First-principles data

Task: estimate the r²SCAN result for Zr4SnC2S in P-6m2.
Answer: absorption of a small sphere in water (400 to 700 nm) 17 μm²/μm³ and absorption of a small sphere in water (700 to 1350 nm) 5.6 μm²/μm³

Task: estimate the r2SCAN+U result for FeAl2TeO8 in Cmmm.
Answer: distance to the next valence band of its spin 0.42 eV

Q: What does r²SCAN give for MgRh3B in Imm2?
A: The unscreened plasma energy of free electrons is 4.91 eV, the least unscreened plasma energy over polarisations is 3.24 eV, the lowest plasmon is 15.67 eV, the plasmonic quality −ε1/ε2 at 633 nm is 0.28, the sunlight absorbed by an opaque piece is 34 % and the daylight through a 10 nm film is 19 %.

Q: What does HSE give for C14H16CoO9 in P-1?
A: The calculated band gap is 3.67 eV.

Q: What does r²SCAN give for NaMgZn2F8 in C2/m?
A: The magnetisation is 0.083 T and the spin polarisation at Fermi level is -100 %.

Q: What does HSE give for C14H18BrNOS in P21?
A: The calculated band gap is 4.68 eV.

Q: What does r²SCAN give for Ba2AgGa4Al3 in P-4m2?
A: The bulk modulus is 55 GPa.

Q: What does r²SCAN give for ScZr2In in P4/mmm?
A: The magnetic moment is 0.00 μB per atom.

Q: What does r²SCAN give for Sc4Sb2AsS in P2/m?
A: The plasma frequency is 3.57 eV, the rms Fermi velocity is 6.07 ×10⁵ m/s, the resistivity times mean free path is 23.6 ×10⁻¹⁶ Ω m², the lowest plasma frequency is 3.30 eV, the highest plasma frequency is 3.73 eV and the resistivity times mean free path along best axis is 21.9 ×10⁻¹⁶ Ω m².

Task: estimate the r2SCAN+rVV10 result for SrPb2I6 in C2/m.
Answer: mean Bader basin volume (Sr) 20.3 Å³, mean Bader basin volume (Pb) 26.9 Å³ and mean Bader basin volume (I) 52.1 Å³

Q: What does r²SCAN give for Pd2InGa2 in P-3m1?
A: The colour CIELAB (L*) is 81, the colour CIELAB (a*) is -2, the colour CIELAB (b*) is 2 and the colour CIELAB (C*) is 3.

Task: estimate the r2SCAN+rVV10 result for C20H10CoN12 in P-1.
Answer: Neel temperature 1.1 K, mean field temperature 8.2 K, Curie Weiss temperature -8.2 K, magnon bandwidth 1.4 meV and fastest magnon speed 1.5 km/s